First-principles data

compound; space group; method; net magnetization [μ_B/atom]
Ta2MnB2; P4/mbm; PBE; 0.00
ZrHfI4; Pm, #6; HSE06; 0.00
Zr4P3; R-3m; r2SCAN+rVV10; 0.00
CoCrO2(OH)2; Pmc21; r2SCAN; 0.00